Simulation summary

compound; symmetry; system; theory; remark; surface energy per unit area [J/m^2]; measured
GeSnSSe(11-20) surface; R3m, no. 160; film 8.0 angstroms in thickness; DFT (LDA); doubtful: it includes the strain energy of another functional's geometry; 0.5; -
TiNbRuAl2(110) surface; I4mm, no. 107; film 8.7 angstroms in thickness; DFT (r2SCAN); -; 1.9; -
Ag2TaNbO6(11-20) surface; R-3, no. 148; film 5.5 angstroms in thickness; MACE-MPA-0 (machine-learned potential); -; 0.4; -
β-GaN(110) surface; -; film 9.5 angstroms in thickness; DFT (PBEsol); -; 1.9; -
NaBiSSe(11-20) surface; R3m, no. 160; film 4.1 angstroms in thickness; SevenNet-0 (machine-learned potential); -; 0.2; -
YAlO3(11-20) surface; R-3c, no. 167; film 10.6 angstroms in thickness; BLYP; doubtful: it includes the strain energy of another functional's geometry; 1.1; -
HfVO4(010) surface; Cmmm, no. 65; film 13.2 angstroms in thickness; r2SCAN+D3(BJ); doubtful: it includes the strain energy of another functional's geometry; 1.1; -
Na3PSe4(100) surface; P-421c, no. 114; film 11.1 angstroms in thickness; DFT (PBE); -; 0.2; -
Ti(110) surface; Fm-3m, no. 225; film 14.3 angstroms in thickness; DFT (PBEsol); -; 2.1; Ti (phase not stated): mean surface energy = 1.69 J/m² (solid-vapor, at the melting point)
cadmoselite (CdSe); -; (11-20)-oriented surface, film 6.5 angstroms in thickness; DFT (PBEsol); -; 0.3; -
theta-Al2O3(001) surface; -; film 5.5 angstroms in thickness; BLYP; doubtful: it includes the strain energy of another functional's geometry; 1.0; Al2O3 (phase not stated): mean surface energy = 0.905 J/m² (face)
MgZn3S2Se2; P3m1; (11-20) surface, 5.9 Å film; MACE-MPA-0 (machine-learned potential); -; 0.3; -